DFT results

PtK₃H₅ (space group P4/mbm), Li dopant on a Pt site (Li_Pt), 1 out of 4
functional: AM05
remark: doubtful: it includes the strain energy of another functional's geometry
substitution energy E_sub: 3.3 eV

cadmium indate (CdIn₂O₄) (space group I4₁/amd), Na dopant on a Cd site (Na_Cd), 1 out of 4
functional: PET-OMat-S (machine-learned potential)
substitution energy E_sub: 0.4 eV